Computed values

With PBEsol, we obtain for 25 nm P-doped Si (3×10¹⁹ cm⁻³) on B-doped Si (3×10¹⁷ cm⁻³), annealed at 1050 °C for 6 s a sheet resistance Rs of 1010 Ω/sq and an active dopant concentration at the surface of 3.00 10¹⁹ cm⁻³.